DFT results

(110) CsCl-type CoTi surface by r2SCAN → surface energy 2.30 J/m²
Mg3Zn in P63/mmc by r2SCAN → volume 19.6 Å³ per atom
C$_{3}$HfZr$_{2}$ in P-3m1 by r2SCAN → formation energy -1.03 eV per atom
(331) Hf$_{2}$InMo surface in Fm-3m by r2SCAN → work function 4.23 eV
Cr$_{3}$O$_{8}$Zn$_{2}$ in P6$_{3}$mc by HSE06 (remark: the magnetic order is undecided) → net magnetic moment 0.46 μB per atom
layered perovskite strontium orthotitanate by an optimally tuned hybrid (PBE-based, with a spin-orbit correction) → theoretical excess of the least direct gap over the band gap, by the optimally tuned hybrid 0.16 eV
Al$_{3}$Zr$_{2}$ in Fdd2 by r2SCAN → net magnetic moment 0.00 μB per atom
CeCsS$_{2}$ in R-3m by r²SCAN+rVV10 → density 4.44 g/cm³, energy above competing phases -139 meV/atom, cohesive energy 4.95 eV/atom
rubidium tetrafluoroferrate(III) (RbFeF$_{4}$) in Pmmn by r²SCAN+U → formation energy -2.83 eV per atom
YLF (YLF) by HSE06 → theoretical band gap 10.33 eV [measured: optical gap 10.5 eV (host band transition energy)]
(010) monoclinic zinc diarsenide surface by r²SCAN+rVV10 → surface energy 0.75 J/m²
ZrMnB4 in Pbam by r2SCAN → density 5.86 g/cm³, energy above competing phases -1 meV/atom, cohesive energy 6.32 eV/atom, states at Fermi level 0.25 per eV per atom